formula  case  method  length of the new B-Si bond in the product [Å]  length of the new Cl-Si bond in the product [Å]
Si(110) surface with all other surface sites capped by H  reaction BCl3(g) → BCl2* + Cl* (dissociative adsorption) at two top atoms that face each other across a trough (bare Si and bare Si), 1.25 nm² cell  r²SCAN+rVV10  2.03  2.10